First-principles data

triclinic RhIr2Te6 [P-1, triclinic] by r²SCAN -> formation energy per atom -0.35 eV/atom
tetragonal Cs3CaCl5 [I4/mcm, tetragonal] by r²SCAN -> formation energy per atom -2.37 eV/atom
hexagonal W12HgC11 [P-6m2, hexagonal] by r²SCAN -> formation energy per atom -0.10 eV/atom
orthorhombic LaAu [Cmcm, orthorhombic] by r²SCAN -> formation energy per atom -0.90 eV/atom